* Sb(NMe2)3 adsorbed on hydroxylated α-Al2O3(0001), with 15.3 bridging OH per nm², coverage 0.73 × 10¹⁴ cm⁻², molecular state: r2SCAN+rVV10 O-H(surf)···N hydrogen bond length (shortest, H···N) 1.87 Å, maximum change in Sb–N bond length upon adsorption 0.037 Å, maximum change in C–N bond length upon adsorption 0.013 Å
* EtSH adsorbed on α-cristobalite SiO2(101) with 2.4 OSiMe3 and 2.4 OH per nm², coverage 0.61 × 10¹⁴ cm⁻², molecular state: r2SCAN+rVV10 (remark: one of several forms of this termination) shortest donor-H-to-acceptor distance in S-H···O hydrogen bonds from the adsorbate 2.23 Å
* HNMe2 adsorbed on β-Si3N4(0001) with 6.0 OH and 6.0 NH per nm², coverage 0.67 × 10¹⁴ cm⁻², molecular state: r2SCAN+rVV10 (remark: the surface is metastable, as it has a lower form) O-H(surf)···N hydrogen bond length (shortest, H···N) 1.51 Å, maximum change in C–N bond length upon adsorption 0.013 Å
* acetone adsorbed on TiN(111), with a full layer of O in the places of the next N, and H on one O in three, coverage 1.08 × 10¹⁴ cm⁻², molecular state: r2SCAN+rVV10 (remark: an idealized termination) shortest O-H···O hydrogen bond length, from surface H to acceptor O 1.72 Å
* SiMe3(NMe2) adsorbed on Si(100)-(2×1), with one OH and one H on each dimer, and every OH on the same side of the row, coverage 0.85 × 10¹⁴ cm⁻², molecular state: r2SCAN+rVV10 O-H(surf)···N hydrogen bond length (shortest, H···N) 1.60 Å, maximum change in Si–N bond length upon adsorption 0.039 Å, maximum change in Si–C bond length upon adsorption -0.019 Å, maximum change in C–N bond length upon adsorption 0.016 Å